Computed values

Task: estimate the DFT-r2SCAN result for the (100) surface of Ba$_{2}$GaSnAs (P2$_{1}$/m) (film thickness 15.0 Å).
Answer: average nearest-neighbor distance 2.793 angstrom, separation of the film's two opposite outermost atomic planes 12.92 angstrom and min. internuclear distance 2.388 angstrom

Task: estimate the DFT-PBEsol result for Mo substituting for Ti (site 2 of 2) in Ti2Ir2Co2ZnGa (P-4m2) (1 in 8).
Answer: N(E) within ~0.4 eV of E$_{F}$ 0.512 states/eV per atom, spin polarization ratio near the Fermi energy 44.53 %, net magnetic moment of the simulation cell (spin only) 6.096 μ_B and largest local magnetic moment (spin contribution) 0.904 μ_B

Task: estimate the DFT-r2SCAN result for Sb substituting for Ge in Fe6BGe2 (P-62m) (1 in 6).
Answer: N(E) within ~0.4 eV of E$_{F}$ 0.464 states/eV per atom, spin polarization ratio near the Fermi energy -59.45 %, net magnetic moment of the simulation cell (spin only) 40.8 μ_B and largest local magnetic moment (spin contribution) 2.565 μ_B

Task: estimate the DFT-HSE06 result for the point defect Cl$_\text{S}$ (site 1 of 3) in Ba$_{2}$HfS$_{4}$ (P2$_{1}$/m) (1 in every 16 substituted).
Answer: theoretical largest spacing between adjacent energy levels near the Fermi level 3.307 eV and theoretical energy separation between the highest filled and lowest empty states 0.000 eV

Task: estimate the DFT-r2SCAN result for the (001) surface of Sc$_{4}$CSn$_{2}$ (I4/mmm) (film thickness 7.4 Å).
Answer: EA 3.49 eV

Q: What does rVV10 give for the point defect O$_\text{i}$ (q = 0) in W$_{2}$Mo$_{2}$S$_{5}$Te$_{3}$ (P3m1) (48-atom supercell, referenced to the pure elements) (remark: doubtful: the cells may differ in a second way, such as a distortion that only some of them made, so their differences needn't come from the stated change)?
A: The E$_{form}$ is -1.33 eV.

Task: estimate the mBEEF result for the point defect S$_\text{Sn}$ (q = 0) (next to 4 S and 2 Se) in Sn$_{4}$S$_{3}$Se$_{4}$Te (Pm) (24-atom supercell, referenced to the pure elements) (remark: doubtful: it includes the strain energy of another functional's geometry).
Answer: E$_{form}$ 2.94 eV

Task: estimate the DFT (LDA) result for a (001) film of Sc2N (about 7 Å thick, with Ga for the outermost Sc).
Answer: work function Φ 3.43 eV

Task: estimate the DFT-PBEsol result for the (001) surface of Mo2Ge3 (C2/m) (8.0 Å film).
Answer: N(E) within ~0.2 eV of E$_{F}$ 0.808 states/eV per atom

Q: What does DFT-r2SCAN give for a (010) film of TiIr (~8 Å thick ({110} of the parent tetragonal lattice), outermost Ir replaced by Pt)?
A: The work function Φ is 4.24 eV.

Task: estimate the DFT-r2SCAN result for the point defect Bi$_\text{Cu}$ in distrontium copper trioxide (Sr$_{2}$CuO$_{3}$) (Immm) (1 in every 5 substituted).
Answer: a-axis lattice constant 3.527 angstrom, b-axis length 3.999 angstrom, unit-cell parameter c 12.83 angstrom, mean distance between the dopant and its 4 nearest neighbours 2.182 angstrom and ΔV$_{atom}$/V$_{atom}$ 4.247 %

Task: estimate the DFT-HSE06 result for the (11-20) surface of YIr$_{2}$O$_{6}$ (P-31m) (film thickness 5.2 Å) (remark: not the ground state).
Answer: theoretical E$_{gap}$ 0.81 eV

Q: What does BEEF-vdW give for the (100) surface of NiPS (Pca2$_{1}$) (film thickness 10.9 Å) (remark: doubtful: it includes the strain energy of another functional's geometry)?
A: The surface energy is 0.44 J m-2.

Q: What does r²SCAN+SOC give for the (10-11) surface of PtAg$_{2}$ (P-3m1) (film thickness 4.6 Å)?
A: The theoretical E$_{gap}$ is 0.00 eV.

Q: What does optB86b-vdW give for the point defect Co$_\text{Li}$ (site 1 of 2) in Li$_{2}$BeSiTe$_{4}$ (I-4) (1 in every 8 substituted)?
A: The net magnetic moment of the simulation cell (spin only) is 1.999 μ_B and the largest local magnetic moment (spin contribution) is 1.703 μ_B.

Task: estimate the DFT-r2SCAN result for the (110) surface of BaSr$_{3}$S$_{4}$ (P4/mmm) (film thickness 6.1 Å).
Answer: surface energy 0.41 J m-2

Q: What does optPBE-vdW give for Be$_{3}$ZnTeS$_{3}$ (R3m)?
A: The reciprocal of the direction-averaged inverse hole effective mass is 0.420 m_e, the VRH shear modulus G is 45.90 GPa, the VRH-averaged elastic modulus E is 113.9 GPa, the ω$_{max}$(Γ) of the simulation cell is 590.4 cm^-1, the energy relative to the composition-weighted average of Be$_{3}$ZnTe$_{4}$ and Be$_{3}$ZnS$_{4}$ in their P-43m forms is 76.22 meV atom⁻¹ and the isotropic Poisson ratio (VRH) is 0.241.

Task: estimate the PET-OMAD-S (machine-learned potential) result for Nb$_{3}$S (Pm-3n).
Answer: bulk modulus B$_{0}$ 161 GPa

Task: estimate the DFT-HSE06 result for BaPtAl$_{2}$ (Cmcm).
Answer: N(E) within ~0.4 eV of E$_{F}$ 0.448 states/eV per atom

Q: What does DFT-r2SCAN give for a neutral Hf vacancy (site 2 of 4) in HfSiC2 (P3m1) (48-atom cell, from the pure elements)?
A: The E$_{form}$ is 8.81 eV.

Q: What does DFT-HSE06 give for the (010) surface of P$_{4}$N$_{6}$O (Pnnm) (film thickness 10.3 Å)?
A: The ionization potential (IP) is 7.42 eV.

Task: estimate the TASK result for Y$_{2}$CuGeBi (P6$_{3}$/mmc).
Answer: N(E) within ~0.4 eV of E$_{F}$ 0.169 states/eV per atom

Q: What does HISS give for a neutral Mg vacancy in Mg3Y3Rh2Zn (P31m) (27-atom cell)?
A: The N(E) within ~0.4 eV of E$_{F}$ is 0.552 states/eV per atom.

Task: estimate the DFT-HSE06 result for the point defect V$_\text{O}$ (q = 0) in copper(I) chromite (CuCrO$_{2}$) (Cmcm) (32-atom supercell, referenced to the pure elements) (remark: doubtful: it includes the strain energy of another functional's geometry).
Answer: E$_{form}$ 4.91 eV